First-principles data

alpha-Al2O3 (R-3c), C on O's site next to C on O's site, charge +2, atom: Al with 4 O at 1.73 to 2.16 Å and 2 C at 2.06 to 2.07 Å, 2.1 Å from the defect by r2SCAN ΔSCF (remark: such values missed their lab check, which had only other elements) => Al 2p BE shift vs. pristine crystal 0.98 eV, Al 2p initial-state CLS vs. defect-free bulk 1.13 eV, final-state term of the Al 2p CLS (referenced to the defect-free bulk) -0.15 eV
a-Al2O3/a-In3GaZn2O8 stack, Al atom (bonded to 5 O at 1.83 to 1.89 Å; 2.6 Å from the defect's centre; 4.9 Å into the amorphous Al2O3 from the interface) at interstitial H (charge +1; 4.1 Å into the amorphous Al2O3 from the interface) in a stack by HSE06 ΔSCF (remark: atoms' shifts narrowly missed their lab check; one small model of the interface; includes a wider rearrangement of the stack; the frozen core made Al's shifts 12% off in test molecules) => Al 2p binding energy shift with respect to the same atom without the defect 0.54 eV